Computed values

At the r²SCAN-D4/SMD//B3LYP-D4 with no outer waters and a literature proton hydration energy level, the aqueous equilibrium [Mn(C2O4)(H2O)4] ⇌ [Mn(C2O4)(OH)(H2O)3]⁻ + H⁺ (ligand, in any protonation state: oxalate) (remark: the same calculation in ωB97M-V/SMD missed its lab check; the method's mean absolute error on like measurements is 4.0 log units) shows a pK_a at 25 °C of 12.5.
According to ωB97M-V/SMD//B3LYP-D4 with 12 explicit outer waters, the formation of [Ca(C$_2$H$_4$O$_7$P$_2$)(H$_2$O)$_5$]²⁻ from [Ca(C$_2$H$_5$O$_7$P$_2$)(H$_2$O)$_6$]⁻ in water with release of H$_2$O and H⁺ (ligand, in any protonation state: 1-hydroxyethane-1,1-diphosphonate) (remark: this method missed its lab check; the method's mean absolute error on like measurements is 1.6 log units) has a pK_a at 25 °C of 9.4 and a standard Gibbs free energy of reaction at 25 °C of 53.6 kJ/mol.
At the ωB97M-V/SMD//B3LYP-D4 with 12 explicit outer waters level, [Pt(C$_2$H$_3$N$_3$)(H$_2$O)$_3$]²⁺(aq) ⇌ [Pt(C$_2$H$_3$N$_3$)(OH)(H$_2$O)$_2$]⁺(aq) + H⁺(aq) (ligand, in any protonation state: 1,2,4-triazole) (remark: this method missed its lab check; the method's mean absolute error on like measurements is 1.6 log units) shows a pK_a at 25 °C of 2.6 and a standard Gibbs free energy of reaction at 25 °C of 14.9 kJ/mol.
At the ωB97M-V/SMD//B3LYP-D4 with no outer waters and a literature proton hydration energy level, [Cr(C$_2$H$_3$O$_2$)(H$_2$O)$_5$]²⁺(aq) ⇌ [Cr(C$_2$H$_3$O$_2$)(OH)(H$_2$O)$_4$]⁺(aq) + H⁺(aq) (ligand, in any protonation state: acetate) (remark: this method missed its lab check; the method's mean absolute error on like measurements is 4.1 log units) shows a pK_a at 25 °C of -2.2 and a standard Gibbs free energy of reaction at 25 °C of -12.4 kJ/mol.
According to ωB97M-V/SMD//B3LYP-D4 with no outer waters and a literature proton hydration energy, H⁺ release from [Zr(C$_2$O$_4$)(H$_2$O)$_6$]²⁺ yielding [Zr(C$_2$O$_4$)(OH)(H$_2$O)$_4$]⁺ + H$_2$O in water (ligand, in any protonation state: oxalate) (remark: this method missed its lab check; the method's mean absolute error on like measurements is 4.1 log units) has a pK_a at 25 °C of -5.9 and a standard Gibbs free energy of reaction at 25 °C of -33.7 kJ/mol.
At the r²SCAN-D4/SMD//B3LYP-D4 with no outer waters and a literature proton hydration energy level, the aqueous equilibrium [Cr(C2H8N2)(H2O)4]³⁺ ⇌ [Cr(C2H8N2)(OH)(H2O)3]²⁺ + H⁺ (ligand, in any protonation state: ethylenediamine) (remark: the same calculation in ωB97M-V/SMD missed its lab check; the method's mean absolute error on like measurements is 4.0 log units) shows a pK_a at 25 °C of -3.1.
According to r²SCAN-D4/SMD//B3LYP-D4 with 12 explicit outer waters, the reaction [LaCl$_2$(H$_2$O)$_7$]⁺ ⇌ [LaCl$_2$(OH)(H$_2$O)$_4$] + 2 H$_2$O + H⁺ in aqueous solution (remark: the same calculation in ωB97M-V/SMD missed its lab check; the method's mean absolute error on like measurements is 2.6 log units; a species often fell apart among outer waters) has a pK_a at 25 °C of 7.7.
According to ωB97M-V/C-PCM//B3LYP-D4 with no outer waters and a literature proton hydration energy, the aqueous equilibrium [La(C6H5O2)(H2O)8]²⁺ ⇌ [La(C6H4O2)(H2O)7]⁺ + H2O + H⁺ (ligand, in any protonation state: catecholate) (remark: the same calculation in ωB97M-V/SMD missed its lab check) has a pK_a at 25 °C of 2.0.